| Formula | Space group | Theory | Remark | Net magnetic moment [μB per atom] |
|---|---|---|---|---|
| NbSb | Cmcm, orthorhombic | r²SCAN | - | 0.00 |
| ordered Hg₀.₅Zn₀.₅S | R3m, rhombohedral | HSE06+D3 | - | 0.00 |
| Ho3Zr2Sn3 | P63/mcm | r²SCAN | 4f moments left out | 0.00 |
| Sr2Pd2Zn15 | R-3m | r²SCAN | - | 0.00 |